crystal & symmetry & system & method & remark & formation enthalpy [eV] \\
\hline
PtBi2NiO6 & R3 & neutral O-site vacancy (2-fold site), 30-atom supercell, elemental reference states & hybrid DFT (HSE06) & - & 2.23 \\
Ga2CdSiO6 & P-3m1 & neutral Cd-site vacancy, 40-atom supercell, elemental reference states & SevenNet-0 (machine-learned potential) & - & 3.78 \\
Hf3GeN2 & P63/mmc & neutral Hf-site vacancy (6-fold site), 48-atom supercell, elemental reference states & MACE-MPA-0 (machine-learned potential) & - & 2.61 \\
Hf3TiSe4Te4 & P3m1 & neutral Te vacancy (site 1 of 4), 36-atom cell, from the pure elements & PET-OMat-S (machine-learned potential) & doubtful: it includes the strain energy of another functional's geometry & 1.12 \\
PtSe & P42/m & neutral Ne at an interstitial site, 32-atom supercell, Se-rich conditions & DFT-PBEsol & - & 2.79 \\
Sc6GeAs2Te3 & P-1 & neutral Te vacancy (site 1 of 2), 36-atom cell, from the pure elements & r2SCAN+SOC & doubtful: it includes the strain energy of another functional's geometry & 3.76 \\
ScSe & P63/mmc & neutral Se vacancy (site 2 of 2), 32-atom cell, Sc-rich & optB88-vdW & doubtful: it includes the strain energy of another functional's geometry & 0.98 \\
Ta2NbRu & Fm-3m & neutral Ta vacancy, 32-atom cell, from the pure elements & hybrid DFT (HSE06) & doubtful: it includes the strain energy of another functional's geometry & 4.34 \\
Al2GaIn5As8 & Pm & neutral In-site vacancy (site 3 of 5), 32-atom supercell, elemental reference states & DFT-PBEsol & doubtful & 3.26 \\
NaBiTi2O6 & R3 & neutral Bi-on-Na antisite, 40-atom cell, from the pure elements & DFT (r2SCAN) & - & 4.34 \\
ZnAuLaAs2 & P3m1 & neutral As-on-Zn antisite, 45-atom supercell, elemental reference states & DFT (r2SCAN) & - & 1.80 \\
Rh2LaP2 & P3221 & neutral Rh self-interstitial, 30-atom supercell, elemental reference states & BEEF-vdW & doubtful: it includes the strain energy of another functional's geometry & 0.40 \\